DFT results

| compound | theory | remark | work of separation W_sep [J/m²] |
|---|---|---|---|
| hexagonal molybdenum mononitride (10-10) grown on cubic calcium(100) | r2SCAN+rVV10 | the work of separation and contact potential missed their lab checks | 1.97 |